{"formula": "Cd₃CaGe₄P₈", "sg": "P-4", "xc": "r²SCAN, quasi-harmonic to first order", "r²SCAN linear thermal expansion coefficient αc at 300 K [ppm/K]": -8.3}
{"formula": "In₃CuP₂S₂", "sg": "P-4m2", "xc": "r²SCAN, quasi-harmonic to first order", "r²SCAN linear thermal expansion coefficient αc at 300 K [ppm/K]": 5.4}